Calculations on the reaction O(g) → O(surface) on O adsorbed on clean TiN(100), coverage 1.4 nm⁻² (cell area 0.71 nm²) with r2SCAN+rVV10 (remark: not checked against measurements; a rebuilt layer, which a real surface needn't reach) yield an avg. reaction energy, zero to current coverage of -6.10 eV.

With r2SCAN on r2SCAN+rVV10 geometries, we obtain for an F atom (in F5Mo; bonded to Mo, and to Al of the surface; one of 4 alike) of the adsorbed product of the step MoF6 → MoF5* + F* on clean Al(111) surface (coverage 0.91 × 10¹⁴ cm⁻²) (remark: the product may have lower forms) an atoms-in-molecules (AIM) charge on F in the ground state of -0.84 e, a Q_Bader of F (final state, incl. core-hole charge) of -0.10 e, a core-hole-induced increase in the adsorbate's Bader electron count (overestimates CT) of 0.59 and a spread of the F 1s initial-state shifts across like atoms (highest minus lowest) of 0.15 eV.

Calculations on the gas-phase ion-pair formation e⁻ + IrMeF2 → IrF2⁻ + CH3⁺ + e⁻ with CCSD(T)//ωB97X-D3(BJ) (remark: not checked against measurements) yield a thermochemical threshold E_th(0 K) of 9.57 eV.

Calculations on the reaction 2 Ru(chd)(CO)3(g) + Si3H8(g) → Ru2Si3(s) + 2 C6H6(g) + 6 CO(g) + 6 H2(g) (chd: 1,3-cyclohexadiene) with ωB97M(2) with measured sublimation enthalpies and rev-vdW-DF2's formation energy of the solid (remark: the same calculation in ωB97M-V missed its lab check) yield a change in enthalpy on reaction, ΔH, at 298 K of 0.10 eV.

Calculations on an N atom (in H4NSi3; bonded to 3 Si, and to Ir of the surface) of reacted trisilylamine (split into H4NSi3 (on Ir and O) and 5 × H (on Ir)) on Ir(111) slab with a p(2×2) array of O adatoms in threefold fcc positions (¼ monolayer) (coverage 0.98 × 10¹⁴ cm⁻²) with r2SCAN+rVV10 (remark: other products may be lower) yield a d_min(N–Si) of 1.79 Å, a N-Si bond length (max) of 1.81 Å, a bond length between adsorbate N and surface Ir of 2.19 Å and a height z (z = 0 at the top heavy atom of the adsorbate-free surface) of 0.9 Å.

With ωB97M-V//ωB97X-D3(BJ), we obtain for the Pt(CH3)2(CO)2···H pre-reaction complex for gas-phase abstraction leading to Pt(CH2)(CH3)(CO)2 + H2 (2S+1 = 2) (remark: not checked against measurements) an enthalpy relative to the separated reactants at 298 K of 1.1 kJ mol⁻¹.

Calculations on an adsorbed Mn monomer on the clean (0001) surface of beta-Si3N4 with r2SCAN+rVV10 (remark: this method missed its lab check on metal adatoms; the surface is metastable, as it has a lower form) yield an atomic adsorption energy with respect to the isolated atom (negative means binding) of -4.490 eV.

With ωB97M-V//ωB97X-D3(BJ), we obtain for the gas-phase ion-pair formation e⁻ + GaOCl → GaCl⁺ + O⁻ + e⁻ (remark: not checked against measurements; unsure, as CCSD(T) disagrees) a thermochemical threshold E_th(0 K) of 11.34 eV.

With B2GP-PLYP-D3(BJ)//ωB97X-D3(BJ), we obtain for gaseous Mo(dmae)2 (name: bis(2-dimethylaminoethoxo)molybdenum) (remark: a ground state's spin is unsure) an electronic energy of the triplet state with respect to the quintet state of 0.13 eV.

With ωB97M-V//ωB97X-D3(BJ), we obtain for the gas-phase dissociative ionization e⁻ + CoCl2(OMe2) → CoCl(OMe2)⁺ + Cl + 2 e⁻ (remark: not checked against measurements) a thermochemical threshold E_th(0 K) of 10.99 eV.

Calculations on an O atom (bonded to 2 In and 2 Zn at 1.98 to 2.15 Å) in amorphous In-Ga-Zn oxide (In:Ga:Zn = 2:1:1) (defect-free, quenched sample 2) with LAK on r2SCAN geometries (remark: such values missed their lab check; a learned potential made the glass) yield a C_Q (e²qQ/h) of ¹⁷O of -1.32 MHz.

With rev-vdW-DF2, we obtain for free-standing 2H-WS2 monolayer with Al at the W site (remark: such values missed their lab check) an E(-1/-2) - E_VBM of 1.92 eV, an E_CBM - E(-1/-2) of -0.06 eV and a Fermi-level position of the -1/-2 charge-state transition, with the vacuum level as zero of -4.01 eV.

With r2SCAN+rVV10, we obtain for free-standing 2H-MoTe2 monolayer with Se at the Te site (remark: not checked against measurements) a neutral defect formation energy (solid selenium and solid tellurium references) of -0.63 eV.

Calculations on an N atom (bonded to 2 C and Ti, and to Mo of the surface; one of 3 alike) of intact adsorbed Ti(NMe2)4 on clean Mo(110) surface (coverage 0.89 × 10¹⁴ cm⁻²) with RPBE ΔSCF on r2SCAN+rVV10 geometries (remark: not checked against measurements) yield a ΔE_B(N 1s) vs. gas-phase Ti[N(CH3)2]4 (N bonded to 2 C and Ti) after adding Φ of the adsorbate-free surface to the Fermi-referenced E_B of 0.32 eV.

With HSE06 + Boltzmann transport with a constant mean free path, we obtain for HfCd (P4/nmm, No. 129) (cell and coordinates from the r²SCAN meta-GGA) (remark: the same calculation in r2SCAN missed its lab check; a component's sign depends on the scattering that is assumed) an ordinary Hall coefficient for B ∥ a and ω_cτ ≪ 1 at 295 K (R_H < 0 for electrons) of 5.65 ×10⁻¹⁰ m³/C, an ordinary weak-field Hall coefficient at 295 K with the field along the c axis (negative for electron-like carriers) of -1.96 ×10⁻¹⁰ m³/C and an ordinary Hall effect (OHE) coefficient averaged over orientations at 295 K (weak field, negative for electrons) of 3.11 ×10⁻¹⁰ m³/C.

With LAK on r2SCAN geometries, we obtain for an H atom (of a hydroxyl; nearest O at 0.972 and 2.37 Å; its O has In at 2.13 Å (which has 6 O), In at 2.13 Å (5 O)) at interstitial H (charge +1; as a hydroxyl; nearest metals In at 2.6 Å, In at 2.7 Å, Zn at 2.8 Å, Zn at 3.0 Å and In at 3.1 Å) in amorphous InGaZnO4 of low density (5.53 g/cm³) (remark: such values missed their lab check, which had only other elements; a learned potential made the glass) a ²H quadrupole coupling constant C_Q of 0.281 MHz and an electric field gradient asymmetry parameter of 0.07.